{"formula": "•Si≡O_3 centre near the polar-face 4H-SiC/SiO₂ interface", "case": "4.6 Å into the amorphous SiO2 from interface 1, the Si face, (0001), of 4H-SiC against SiO2, total charge 0, reaction: Si-H + HF → Si-F + H2", "xc": "r2SCAN+rVV10 + transition-state theory with a kT/h prefactor", "remark": "one path at one site in one model; not checked against measurements", "log10 of the zero-point-corrected forward rate per second (at 125 °C)": -5.5, "log10 of the zero-point-corrected forward rate per second (at 400 °C)": 2.2, "log10 of the zero-point-corrected reverse rate per second (at 125 °C)": -21.8, "log10 of the zero-point-corrected reverse rate per second (at 400 °C)": -7.4}
{"formula": "TiC", "sg": "Fm3̄m", "case": "Ni on the Ti site", "xc": "RPBE on r2SCAN geometries", "remark": "not checked against measurements", "solution energy (against bulk Ni and bulk Ti) [eV]": 4.62}
{"formula": "β-Si3N4", "sg": "P63/m", "case": "O on N's site next to interstitial O, charge 0, spin 1/2, on the N site with 3 Si at a mean 1.73 Å, about Cs symmetry, nucleus: Si with 1 O at 1.64 Å and 3 N at 1.71 to 1.73 Å, part of the defect, 1.64 Å from the atom with the most spin", "xc": "PBEsol on HSE06 geometries", "net spin on the atom (in its Voronoi cell) [electrons]": -0.006}
{"formula": "an isolated pair of neutral Ag and Re atoms", "case": "lowest electronic state found, relative to the separate atoms", "xc": "scalar-relativistic r2SCAN", "remark": "not checked against measurements", "interaction energy (0.4 Å apart) [eV]": 7889.4, "interaction energy (0.45 Å apart) [eV]": 5449.5, "interaction energy (0.5 Å apart) [eV]": 3861.6, "interaction energy (0.6 Å apart) [eV]": 2092.3, "interaction energy (0.7 Å apart) [eV]": 1198.0, "interaction energy (0.8 Å apart) [eV]": 698.3}
{"formula": "w-Ga₀.₇₅Sc₀.₂₅N:Lu with Lu at 2.08% of cation sites", "case": "σ = 0, single SQS configuration, Ga₃₅Sc₁₂LuN₄₈", "xc": "r2SCAN+rVV10", "volume per cation site [Å³]": 24.18, "c/a ratio": 1.586, "mean internal parameter u": 0.3841}
{"formula": "[Ru(C₅H₇O₂)(H₂O)₄]2+ = [Ru(C₅H₇O₂)(OH)(H₂O)₃]+ + H+ (aqueous)", "case": "ligand, in any protonation state: acetylacetonate", "xc": "r2SCAN-D4/SMD//B3LYP-D4 with 12 explicit outer waters", "remark": "the same calculation in ωB97M-V/SMD missed its lab check; the method's mean absolute error on like measurements is 2.6 log units", "pKa at 25 °C": -0.6}
{"formula": "N-(trimethylsilyl)dimethylamine on clean Ti(0001)", "case": "coverage 0.84 per nm², reacted: split into SiC5H14N (on Ti) and H (on Ti), 1 C-H bond opened", "xc": "r2SCAN+rVV10", "remark": "this method missed its lab check; the slab's magnetism is unchecked; the slab's magnetism is probably much exaggerated; other products may be lower", "reactive adsorption energy from the gas (negative if exothermic) [eV]": -2.69}
{"formula": "clean Mo(110) vs. a-Si₃N₄ bearing 4.3 NH₂/nm² and 4.3 NH/nm²", "case": "initial uptake of Mo(CO)6 after the inhibitor butanal (100 Pa; a layer with a one-molecule gap in each cell wherever it stays), under 10 Pa of precursor", "xc": "transition-state theory on optB88-vdW//r2SCAN+rVV10 (no better than guessing on published processes)", "remark": "r2SCAN+rVV10 missed its lab check on sticking probabilities; first steps on ideal surfaces, not a film's selectivity; one patch of a glass that a learned potential made; the slab has a lower form; this approach missed its lab check on selectivity", "log10 of the uptake rate on Mo(110) over that on Si3N4 (150 °C)": -12.4, "log10 of the uptake rate on Mo(110) over that on Si3N4 (250 °C)": -10.6, "log10 of the uptake rate on Mo(110) over that on Si3N4 (350 °C)": -9.4}
{"formula": "gaseous SnMe3Et", "case": "name: ethyltrimethyltin", "xc": "ωB97M-V//ωB97X-D3(BJ)", "remark": "not checked against measurements", "vertical ionization energy [eV]": 9.16, "adiabatic ionization energy [eV]": 8.13}
{"formula": "interstitial H near the interface of Al2O3 on As-terminated In0.5Ga0.5As(001)", "case": "1.6 Å into the In0.5Ga0.5As from interface 2, the lower As-terminated (001) face of In0.5Ga0.5As against Al2O3, bonded to 1 As at charge +1, bonded to 1 As at charge -1, Fermi level at the VBM of In0.5Ga0.5As, against H2 molecules", "xc": "HISS", "remark": "one site in one model; its depth differs with its charge; not checked against measurements", "formation energy (charge -1) [eV]": 0.92}
{"formula": "alpha-Al₂O₃", "sg": "R3̄c", "case": "P on the Al site, neutral charge state, defect density 1×10²⁰ cm⁻³", "xc": "r2SCAN + T-matrix and Boltzmann transport", "remark": "this method missed its lab check", "mean phonon-defect scattering rate (2 THz) [ns⁻¹]": 0.56, "mean phonon-defect scattering rate (3 THz) [ns⁻¹]": 3.3, "mean phonon-defect scattering rate (4 THz) [ns⁻¹]": 14, "mean phonon-defect scattering rate (6 THz) [ns⁻¹]": 170, "mean phonon-defect scattering rate (8 THz) [ns⁻¹]": 160, "mean phonon-defect scattering rate (12 THz) [ns⁻¹]": 150}
{"formula": "HfZrO₄", "sg": "P2₁", "case": "P on the Zr site, alloy with an ordered atomic arrangement", "xc": "DD-RSH-CAM", "remark": "this method missed its lab check", "highest stable charge [e]": 1, "lowest stable charge [e]": -1}
{"formula": "silicon dangling bond back-bonded to one oxygen and two germanium atoms near the interface of HfO₂/SiO₂ on Si₀.₇₅Ge₀.₂₅(001) biaxially strained to match silicon", "case": "0.4 Å into the Si0.75Ge0.25 from interface 4, the lower (001) face of Si0.75Ge0.25 against SiO2, total charge 0, reaction: Si-H → bare Si + H in a nearby bond", "xc": "DFT-HSE06", "remark": "one path at one site in one model; the bonds that change differ from those named; this method missed its lab check", "forward barrier [eV]": 2.89, "reverse barrier [eV]": 1.21, "reaction energy (final less initial state) [eV]": 1.68}
{"formula": "graphene-supported Bi_5 cluster", "case": "most favorable adsorption geometry found, cluster unreacted with the surface", "xc": "DFT-PBEsol", "remark": "the same calculation in r2SCAN+rVV10 missed its lab check", "binding energy per atom against isolated adatoms (positive if bound) [eV]": 2.24, "energy to detach one atom as an isolated adatom [eV]": 1.63, "binding energy per atom against free atoms (positive if bound) [eV]": 2.28, "energy to split into adsorbed clusters of 3 and 2 atoms [eV]": 2.55}
{"formula": "a-InGaZnO₄ (cooling rate 3 K/ps)", "case": "O atom (bonded to 2 In and 1 Ga at 1.85 to 2.13 Å), undefected host, quenched structure no. 8", "xc": "LAK on r2SCAN geometries", "remark": "such values missed their lab check; a learned potential made the glass", "quadrupole coupling C_Q of ¹⁷O [MHz]": 2.86}
{"formula": "amorphous In-Zn-O with In:Zn = 1:1", "case": "O atom (neighbours Zn at 1.96 Å (which has 4 O), In at 2.03 Å (5 O), In at 2.13 Å (5 O); 2.53 Å from the defect) at an O vacancy (charge +2; the missing O was bonded to 4 In; nearest metals In at 2.1 Å, In at 2.3 Å, In at 2.6 Å, In at 2.7 Å and Zn at 3.0 Å)", "xc": "DFT-r2SCAN", "remark": "such values missed their lab check; a learned potential made the glass; includes a lasting rearrangement of the glass", "quadrupole coupling C_Q of ¹⁷O [MHz]": 5.29, "field-gradient asymmetry η": 0.12}